DFT results

According to HSE06 on r2SCAN geometries, GaN (P63mc) with Ge on 6.25% of the N sites (2.7×10²¹ cm⁻³) (periodic array of neutral dopants, at the undoped r2SCAN lattice, no spin-orbit coupling) (remark: not checked against measurements; the valence band edge is ill-defined) has a shift due to doping of the lowest-energy majority-spin level arising from the splitting of the valence band maximum (VBM) of -0.166 eV, a share of the majority-spin VBM spectral weight carried by the lowest split level of 66 %, a shift due to doping of the second-lowest majority-spin level arising from the splitting of the valence band maximum (VBM) of 2.066 eV and a majority-spin spectral weight of the second-lowest level of the split valence band edge of 19 %.
At the TASK on r2SCAN geometries level, β-phase Ga2O3 (C2/m) at a doping level of 1.6×10²¹ cm⁻³ (Si substituting for 4.17% of the Ga atoms) (neutral dopant in a periodic supercell, site coordinated by 4 O, undoped r2SCAN lattice parameters, Cs site symmetry, without SOC) (remark: not checked against measurements) shows a doping shift ΔEv of the lowest-energy component of the split VB edge of -0.244 eV, a spectral weight (SW) of the lowest of the levels split from the top of the valence band of 7 %, a doping-induced shift of the second-lowest sublevel of the split valence band edge of -0.065 eV, a Bloch spectral weight of the second level of the split VBM in order of increasing energy of 33 %, a shift on doping of the third-lowest level into which the valence band edge splits of -0.007 eV and a spectral weight of the third-lowest level into which the valence band edge splits of 53 %.